First-principles data

Calculations on hexagonal Y3MnInS7 [P6_3, no. 173] (T = 300 K) with r2SCAN yield a cutoff frequency for 50% of the phonon heat transport of 37 cm-1 and a cutoff frequency for 90% of the phonon heat transport of 110 cm-1.